Calculations on Sn substituting for Al (site 6 of 7) in MoAl4 (Cm) (1 in 24) with r2SCAN yield a DOS within ~0.4 eV of E$_{F}$ of 0.279 states/eV per atom.
Calculations on NbReS$_{4}$ (No. 2) with r2SCAN yield a DOS within ~0.4 eV of E$_{F}$ of 0.303 states/eV per atom.
Calculations on Co$_{3}$CuAu$_{5}$In$_{6}$ (No. 8) (far pair) with HISS yield a DOS within ~0.4 eV of E$_{F}$ of 0.213 states/eV per atom, a spin polarization near the Fermi level of -14.16 % and a largest local spin magnetic moment μ$_{spin}$ of 1.992 μB.
With PBEsol, we obtain for Sb substituting for Ni in Ni2B (I4/mcm) (1 in 16) a DOS within ~0.4 eV of E$_{F}$ of 0.507 states/eV per atom.
With r2SCAN, we obtain for a neutral Pt-on-W antisite in W2RuPt (I4/mmm) (32-atom cell) a DOS within ~0.4 eV of E$_{F}$ of 0.488 states/eV per atom.
Calculations on Pt2ZnGa2 (P-3m1) with HSE12s yield a DOS within ~0.4 eV of E$_{F}$ of 0.266 states/eV per atom.
With r2SCAN, we obtain for Y$_{6}$C$_{2}$N (No. 12) a DOS within ~0.4 eV of E$_{F}$ of 0.692 states/eV per atom.
Calculations on a neutral B monovacancy in Cr$_{3}$B$_{2}$ (No. 127) (30-atom cell) with HSE06 yield a DOS within ~0.4 eV of E$_{F}$ of 0.434 states/eV per atom.
With rVV10, we obtain for Cl on the S site (site 3 of 4) in TaSn$_{3}$S$_{8}$ (No. 12) (1 in 24) a DOS within ~0.4 eV of E$_{F}$ of 0.216 states/eV per atom.
Calculations on anticotunnite magnesium silicide with r2SCAN+D4 yield a DOS within ~0.4 eV of E$_{F}$ of 0.162 states/eV per atom.
With PBEsol, we obtain for S on the Cl site in UPO$_{4}$Cl (No. 63) (1 in 4) (remark: doubtful) a DOS within ~0.4 eV of E$_{F}$ of 0.783 states/eV per atom and a spin polarization near the Fermi level of 99.03 %.
With PBEsol, we obtain for Ga on the Pt site in fluorite-type platinum dialuminide (1 in 16) a DOS within ~0.4 eV of E$_{F}$ of 0.369 states/eV per atom.
Calculations on an As substitutional in fcc gold (1 in 27) with HSE06 yield a DOS within ~0.4 eV of E$_{F}$ of 0.220 states/eV per atom.
With HSE06, we obtain for a neutral Y monovacancy in YRh$_{4}$CuGa$_{2}$ (No. 123) (32-atom cell) a DOS within ~0.4 eV of E$_{F}$ of 0.421 states/eV per atom.
Calculations on BaPdRhGe$_{2}$ (No. 119) with PBEsol yield a DOS within ~0.4 eV of E$_{F}$ of 0.618 states/eV per atom.
With r2SCAN, we obtain for La$_{3}$RhZn$_{3}$Ge$_{2}$ (No. 189) a DOS within ~0.4 eV of E$_{F}$ of 0.399 states/eV per atom.
With BLYP, we obtain for Se substituting for O (3-fold site) in NaRuBi2O6 (R3) (1 in 18) a DOS within ~0.4 eV of E$_{F}$ of 0.480 states/eV per atom.
With BEEF-vdW, we obtain for W7Mo (Im-3m) a DOS within ~0.4 eV of E$_{F}$ of 0.489 states/eV per atom.
Calculations on Au$_{3}$InSb$_{2}$ (No. 63) with PBEsol yield a DOS within ~0.4 eV of E$_{F}$ of 0.368 states/eV per atom.
Calculations on Sc$_{5}$P$_{4}$O (No. 79) with SCAN yield a DOS within ~0.4 eV of E$_{F}$ of 0.211 states/eV per atom.
Calculations on a neutral Si-on-Al antisite in YAlSi (No. 109) (30-atom cell) with r2SCAN yield a DOS within ~0.4 eV of E$_{F}$ of 0.290 states/eV per atom.
Calculations on Rh substituting for Pt in PtSSe (R-3m) (1 in 8) with rVV10 yield a DOS within ~0.4 eV of E$_{F}$ of 0.202 states/eV per atom.
Calculations on a neutral Ru-on-Nb antisite in Nb$_{2}$RuPd$_{5}$ (No. 55) (32-atom cell) with HSE06 yield a DOS within ~0.4 eV of E$_{F}$ of 0.389 states/eV per atom.
With HSE06, we obtain for Li on the Ag site (10-fold site) in Ag$_{3}$Te$_{2}$ (No. 3) (1 in 18) a DOS within ~0.4 eV of E$_{F}$ of 0.405 states/eV per atom.
Calculations on a neutral Al monovacancy in Heusler HfNi$_{2}$Al (No. 225) (32-atom cell) with r2SCAN yield a DOS within ~0.4 eV of E$_{F}$ of 0.630 states/eV per atom.
With BEEF-vdW, we obtain for NbMo$_{11}$Al$_{4}$ (No. 38) a DOS within ~0.4 eV of E$_{F}$ of 0.436 states/eV per atom.
With r2SCAN, we obtain for a neutral Sn-on-S antisite in Pd$_{3}$Sn$_{2}$S$_{2}$ (No. 199) (28-atom cell) a DOS within ~0.4 eV of E$_{F}$ of 0.340 states/eV per atom.
Calculations on In on the Al site (next to 4 Al, 2 Nb and 6 Ti) in Ti$_{2}$NbAl$_{3}$ (No. 65) (1 in 18) with r2SCAN yield a DOS within ~0.4 eV of E$_{F}$ of 0.617 states/eV per atom.
Calculations on a neutral Sb vacancy (3-fold site) in KV3Sb5 (P6/mmm) (27-atom cell) with PBEsol yield a DOS within ~0.4 eV of E$_{F}$ of 0.467 states/eV per atom.
Calculations on NbW$_{3}$Mo$_{2}$ (No. 123) with PBEsol yield a DOS within ~0.4 eV of E$_{F}$ of 0.481 states/eV per atom.
With PBEsol, we obtain for Y$_{3}$AgPd$_{2}$Si$_{2}$Ge (No. 38) a DOS within ~0.4 eV of E$_{F}$ of 0.515 states/eV per atom and an Y$_{3}$Ag$_{3}$Si$_{2}$Ge–Y$_{3}$Pd$_{3}$Si$_{2}$Ge mixing energy (P$\bar{6}$2m endmembers as reference) of 6.587 meV atom⁻¹.
Calculations on Sn on the Al site in Ag$_{4}$Zn$_{2}$Al (No. 65) (1 in 4) with HSE12s yield a DOS within ~0.4 eV of E$_{F}$ of 0.246 states/eV per atom.